Compound & Theory & Remark & Terrace hopping rate per path at 25 °C [s⁻¹] & Terrace hopping rate per path at 100 °C [s⁻¹] & Terrace hopping rate per path at 250 °C [s⁻¹] & Terrace hopping rate per path at 400 °C [s⁻¹] \\
\hline
a single Ni adatom at a B step (with a triangular microfacet) of Os(0001) & transition-state theory on RPBE with r²SCAN+rVV10's prefactor & the same calculation in r2SCAN+rVV10 missed its lab check on barriers & 1.6e+07 & 1.9e+08 & 3.2e+09 & 1.5e+10 \\
a single In adatom at a close-packed step of Pt(100) & transition-state theory on PBEsol with r²SCAN+rVV10's prefactor & the same calculation in r2SCAN+rVV10 missed its lab check on barriers & 110 & 15000 & 3.9e+06 & 8.4e+07 \\